Simulation summary

## Ba3 Bi1 O1(211) surface (space group Pm-3m, No. 221)
r2SCAN+rVV10 results
specific surface energy: 0.5 J m⁻²

## beta-yttrium trialuminide
PBEsol results
crystal density: 3.71 g/cm^3
energy above the convex hull of competing phases: -27 meV atom⁻¹
density of states at the Fermi level: 0.31 per eV per atom
expt.: YAl3 (phase not stated): density 3.613 g/cm³ (X-ray density)

## O4 Te1 Zn1 (space group Cmmm, No. 65)
r2SCAN results
bulk modulus B: 146 GPa

## Mg1 O4 Ti2(110) surface (space group I41/a, No. 88)
r2SCAN+U results
H adsorption energy at an anion site: 0.52 eV

## silicon diphosphate (space group P63/m, No. 176)
r2SCAN results
electron Fröhlich coupling constant α: 1.86
Fröhlich polaron binding energy for electrons: 208.6 meV
Fröhlich polaron mass for electrons: 0.748 m_0
dimensionless Fröhlich parameter α (holes): 4.03
E_b of the large hole polaron: 465.0 meV
hole large-polaron effective mass: 8.638 m_0

## Al1 Na1 Se2 (space group I-42d, No. 122)
r2SCAN results
formation energy per atom: -1.2 eV/atom

## Ir1 Mo3 Ta4 (space group Pmmm, No. 47)
r2SCAN results
crystal density: 15.19 g/cm^3
energy above the convex hull of competing phases: 16 meV atom⁻¹
crystal binding energy relative to isolated atoms: 7.30 eV/atom
density of states at the Fermi level: 0.58 per eV per atom

## Ba1 Ga1 Mg2 Si1(112) surface (space group I4mm, No. 107)
r2SCAN results
remark: on the Si side of (112), next to Ba and Mg
r2SCAN H2(g) dissociative chemisorption barrier: 0.261 eV
r²SCAN barrier height ΔE‡ for dissociating adsorbed H2: 0.34 eV
r²SCAN transition state energy for dissociative chemisorption of H2: 0.26 eV

## Mo3 Si4 (space group I4/mmm, No. 139)
r2SCAN results
G: 175 GPa
elastic modulus: 418 GPa

## Rh4 Sm1 Sn6 (space group I-42m, No. 121)
r2SCAN results
remark: 4f levels left out
calculated VBM–CBM gap: 0.0 eV

## Au10 Sr1 Zn2 (space group Fmmm, No. 69)
r2SCAN results
volume per atom: 19 Å3/atom

## C3 Zr4 (space group C2/m, No. 12), dilute Nb impurity
r2SCAN results
dissolution energy of niobium: 0.09 eV
enthalpy of dissolution per Nb atom at saturation: 0.09 eV
relaxation volume of the Nb solute: -3.7 Å³

## LiYF4 (space group I41/a)
r2SCAN+rVV10 results
net magnetic moment μ: 0.0 μ_B/atom

## Cd1 O5 Sn2 (space group Cmcm, No. 63)
the study of doping limits (r2SCAN, against HSE06's band edges) results
n-type Fermi-level pinning position below the conduction band edge: -1.41 eV
E_F − E_V at the p-type doping limit: 1.26 eV

## Ge1 Sc1 V1(001) surface (space group I4/mmm, No. 139)
RPBE results
remark: on (001), next to Ge and Sc
dissociative adsorption barrier of gas-phase H2 (RPBE): 0.829 eV
RPBE transition-state energy for H2 dissociation: 0.83 eV

## As2 Ca2 Cd1(010) surface (space group Cm, No. 8)
the study of adsorption in HSE06 (starting from r2SCAN+rVV10's structures) results
E_ads(O) from HSE06: -0.93 eV